DFT results

- Pd2CdCu3 (P4/mmm): r2SCAN+SOC mean atomic volume 14.0 Å³ per atom
- CdHg$_4$STe$_4$ (Imm2): PBEsol+D3(BJ) softest optical mode frequency at q = 0 (negative if unstable) 17.80 cm-1
- NbW2Ir3 (P4/mmm): DFT-PBEsol (remark: doubtful) ω$_p$ ∥ c 5.797 eV, ρλ product along [001] 12.25 10⁻¹⁶ Ω m²
- Mg$_2$Sn$_2$P$_3$As (C2): DFT-HSE06 ΔH$_f$ -0.39 eV per atom